{"compound": "thermal ALD of Mo on Mo(321) from Mo(CH2CHCH2)Cp(CO)2, then O2", "system": "doses: 10 Pa for 2 s then 100 Pa for 10 s, with 5 s purges", "method": "a mean-field microkinetic model on RPBE//rev-vdW-DF2 (worse than guessing on published processes)", "remark": "this model missed its lab check; every site acts as a step edge in the model; the precursor already loosens a ligand as it lands; the model has no sink for the precursor's carbon, so any that stays limits growth; saturation is unsure, as dense layers rebuild the surface; no growth of Mo, with solid Mo4O11 favoured; that may be false, as this functional puts deposition too far uphill", "net GPC (Mo, 200 °C) [atoms/nm²]": 0.00}
{"compound": "MoF5/Si2H6 thermal ALD of MoSi2 (MoF5 dosed first) on Si-terminated t-MoSi2(112) (t = tetragonal)", "system": "doses: 10 Pa for 2 s then 100 Pa for 10 s, with 5 s purges", "method": "a mean-field microkinetic model on RPBE//rev-vdW-DF2 (worse than guessing on published processes)", "remark": "this model missed its lab check; growth from the precursor alone may be false; saturation is unsure, as dense layers rebuild the surface; no growth of MoSi2; that may be false, as this functional puts deposition too far uphill", "net GPC (Mo, 100 °C) [atoms/nm²]": 0.00, "net GPC (Si, 100 °C) [atoms/nm²]": 0.00, "net GPC (Mo, 300 °C) [atoms/nm²]": 0.00, "net GPC (Si, 300 °C) [atoms/nm²]": 0.00}
{"compound": "thermal ALD of Mo3Si on Si-terminated Mo3Si(110) using MoO2Cl2, SiHCl3 and H2 in sequence", "system": "doses: 10 Pa for 2 s then 100 Pa for 10 s then 100 Pa for 10 s, with 5 s purges", "method": "a mean-field microkinetic model on rev-vdW-DF2 (worse than guessing on published processes)", "remark": "this model missed its lab check; some by-products' volatility is assumed; saturation is unsure, as dense layers rebuild the surface; no growth of Mo3Si, with solid SiO2 favoured; that may be false, as this functional puts deposition too far uphill; not yet steady", "net GPC (Mo, 100 °C) [atoms/nm²]": 0.00, "net GPC (Si, 100 °C) [atoms/nm²]": 0.067}